PET-MAD, on structures that it relaxed and DFT didn't predicts that the (110) surface of half-Heusler LiInGe (F-43m) (remark: on (110), with the saddle 0.18 eV below the gas) has a H2O dissociation barrier starting from the gas-phase molecule, with energies and relaxed structures from a machine-learned interatomic potential of 0.00 eV.